OH-terminated amorphous SiO2 (4.1 OH nm⁻²), reaction O-H* + Hf(OtBu)4 → O-Hf(OtBu)3* + tBuOH (Hf(OtBu)4 = tetrakis(tert-butoxo)hafnium) at a full inhibitor layer of butylphosphonic acid (bound by BuPO3H2 + OH* → PC4H10O3* + H2O; 3.4 per nm²), cell footprint 1.45 nm² by ωB97M-V//r2SCAN+rVV10 (remark: not checked against measurements; from a constrained structure, not a true saddle; one patch of a glass that a learned potential made; other bonds change too; the slab has a lower form) → transition-state energy relative to the separated reactants 5.32 eV